Formula & Case & Functional & Remark & Result \\
\hline
Si(111) with one H on each top Si atom & etch step (*Si)SiF3 + H2O(g) → *SiH + SiF3(OH)(g) (H2O breaking the last Si-Si back bond; once the site has reacted with 2 HF), simulation cell with a 1.15 nm² cross-section parallel to the surface & r²SCAN+rVV10 & - & interatomic Si-O distance in the activated complex (bond made by the reaction) 1.78 angstrom; interatomic Si-H distance in the activated complex (bond made by the reaction) 2.06 angstrom; oxygen-hydrogen distance in the transition-state geometry, for the bond that breaks 1.07 angstrom; Si–Si distance at the saddle point, bond broken by the reaction 3.16 angstrom; lower bound on the imaginary frequency of the transition state 478 cm-1 \\
non-crystalline TiO$_{2}$ with 4.1 surface OH groups per square nanometer & reaction C4H12NSi* + H2O → C4H13NOSi + H* at a full inhibitor layer of bis(dimethylamino)dimethylsilane (bound by SiMe2(NMe2)2 + H* → SiC4H12N* + C2H7N; 2.0 per nm²), cell footprint 1.46 nm² & r²SCAN+rVV10 & one patch of a glass that a learned potential made & Si–O separation at the saddle point for the bond that forms 2.19 angstrom; H–O separation at the saddle point for the bond that forms 0.97 angstrom; O–H separation at the saddle point for the bond that breaks 2.05 angstrom; Si–O separation at the saddle point for the bond that breaks 1.76 angstrom; lower bound on the imaginary frequency of the transition state 134 cm-1 \\
β-Si$_{3}$N$_{4}$(0001) slab capped with 6.0 NH$_{2}$/nm² and 6.0 NH/nm² & etch step (*N)2SiF2 + MeOH(g) → (*N)SiF2(OCH3) + *NH (MeOH breaking the Si-N back bond; once the site has reacted with 1 HF; the site also has a dative bond to *NH2), computational cell spanning 1.50 nm² in the surface plane & r²SCAN+rVV10 & - & Si-O distance at the transition state (a bond that the reaction forms) 1.75 Å; N-H distance at the transition state (a bond that the reaction forms) 1.70 Å; oxygen–hydrogen separation in the transition state for the bond that breaks 1.06 angstrom; silicon–nitrogen separation in the transition state for the bond that breaks 3.00 angstrom; lower bound on the imaginary frequency of the transition state 444 cm-1 \\
silanol-terminated alpha-quartz SiO$_{2}$ (0001) surface, 9.7 OH nm⁻², all geminal & etch step (*O)SiF3 + H2O(g) → *OH + SiF3(OH)(g) (H2O breaking the last Si-O back bond; once the site has reacted with 1 HF), simulation cell with a 1.44 nm² cross-section parallel to the surface & r²SCAN+rVV10 & - & interatomic Si-O distance in the activated complex (bond made by the reaction) 1.75 angstrom; interatomic O-H distance in the activated complex (bond made by the reaction) 1.19 angstrom; oxygen-hydrogen distance in the transition-state geometry, for the bond that breaks 1.27 angstrom; silicon-oxygen distance in the transition-state geometry, for the bond that breaks 1.89 angstrom; lower bound on the imaginary frequency of the transition state 1027 cm-1 \\